DFT results

Crystal & Symmetry & Case & Theory & Rate at which polar phonons scatter electrons in the pure crystal at 600 K [per ps] & Seebeck coefficient with 10¹⁹ electrons per cm³ at 600 K by AMSET [μV/K] \\
\hline
CuZnAuSiTe4 & I-4 & temperature: 600, bands: hse06, carriers: electrons, doping: 19 & AMSET without the carriers' screening of phonons (r2SCAN's bands fitted to HSE06's, with spin-orbit coupling) & 40.7 & -315 \\